First-principles data

CuNiRu(110) slab [I4mm], 3.7 Å thick film / r²SCAN / workfunction: 4.86 eV
SnCuNi2(100) slab [Ama2], 8.5 Å thick film / GGA-PBEsol / workfunction: 4.76 eV
RuCoAl4 [R-3m], (11-20) surface, 4.0 Å film / GGA-PBEsol / workfunction: 4.31 eV
Al2Cu2Pt, (001) thin film, ~13 Å thick ({110} of the parent tetragonal lattice), outermost Cu replaced by Co / PBE+rVV10L / workfunction: 4.27 eV
niobium metal (Nb) [Im-3m], (110) face, 9.4 Å thick film / revPBE / workfunction: 4.38 eV [experiment: work function 4.33 eV ((110) face, photoelectric)]
hcp aluminium(11-20) slab [P63/mmc], 7.1 Å thick film / GGA-PBEsol / workfunction: 4.17 eV [experiment: Al (Fm-3m): work function 4.08 eV (approximate, electrode metal)]
MoNb(100) slab [P2/m], 6.5 Å thick film / GGA-PBE / workfunction: 3.75 eV
FeRu, (110) thin film, thickness of about 8 Å, with substitution of the outermost Ru by Os / DFT-LDA / workfunction: 4.84 eV
S-phase Al2CuMg(001) slab, 14.2 Å thick film / PW91 / workfunction: 4.33 eV
CuSnO2 [P4mm], sheet, 3 layers / DFT-LDA (remark: doubtful) / workfunction: 5.57 eV
Ni2HgSi [P4/mmm], (110) surface, 4.0 Å film / GGA-PBE / workfunction: 4.68 eV
VGaGe2(11-20) slab [P3m1], 6.2 Å thick film / GGA-PBE (remark: doubtful: the cell's symmetry or starting geometry may have kept it from a lower structure) / workfunction: 4.22 eV